Q: What does DFT (r2SCAN) give for Mn3Ir in Pm-3m?
A: The average Fermi velocity is 3.056 10⁵ m/s, the spin polarisation in the vicinity of the Fermi level is -24.49 % and the largest atomic spin magnetic moment is 3.972 Bohr magnetons.
In experiments on Mn3Ir (Pm-3m), the ordered moment is 2.6 μB (L12 (AuCu3 type), for Mn).

Q: What does DFT-LDA give for SrIn2 in P6/mmm?
A: The average Fermi velocity is 7.831 10⁵ m/s.

Q: What does hybrid DFT (HSE06) give for WPt3 in R-3m (remark: doubtful)?
A: The average Fermi velocity is 7.052 10⁵ m/s.

Task: estimate the WC result for L1₂-ordered Pt3Ag (-0.5% uniaxial deformation along [110]).
Answer: average Fermi velocity 4.204 10⁵ m/s

Task: estimate the r2SCAN+rVV10+SOC result for Ni3Ga in I4/mmm (uniaxial strain ∥ [110]: +1.5%, transverse dimensions constant).
Answer: average Fermi velocity 1.753 10⁵ m/s

Task: estimate the HSEsol result for L10 AuCu (remark: doubtful).
Answer: average Fermi velocity 11.02 10⁵ m/s

Q: What does r2SCAN+rVV10 give for ordered PbTe0.5Se0.5 in P4/mmm (remark: doubtful)?
A: The average Fermi velocity is 3.814 10⁵ m/s.

Q: What does DFT (r2SCAN) give for ThS in Fm-3m (remark: doubtful)?
A: The average Fermi velocity is 5.333 10⁵ m/s.

Q: What does DFT (PBEsol) give for MoPt3 in Pm-3m (under biaxial strain of +1.5% in the (001) plane) (remark: doubtful)?
A: The average Fermi velocity is 3.009 10⁵ m/s.

Task: estimate the DFT (r2SCAN) result for CsCl-type CoAl.
Answer: average Fermi velocity 3.139 10⁵ m/s, arithmetic mean of the Voigt and Reuss shear moduli 132.9 GPa, Young's modulus E in the Hill approximation 326.1 GPa, elastic tensor component C11 330.1 GPa, elastic tensor component C44 162.9 GPa and transverse acoustic velocity v_T in polycrystalline form 4.574 km s⁻¹
Experimentally, CoAl (Pm-3m) has a Young's modulus of 300 GPa (B2, 250 K).

Q: What does DFT (r2SCAN) give for V2MoFe in Fm-3m (remark: doubtful)?
A: The average Fermi velocity is 2.712 10⁵ m/s.

Task: estimate the DFT (r2SCAN) result for AlB2-type MnB2 (remark: not the ground state; doubtful).
Answer: average Fermi velocity 3.347 10⁵ m/s, spin polarisation in the vicinity of the Fermi level 52.47 %, elastic tensor component C12 213.4 GPa, elastic tensor component C13 36.95 GPa, elastic tensor component C33 170.8 GPa and ν (Hill average) 0.223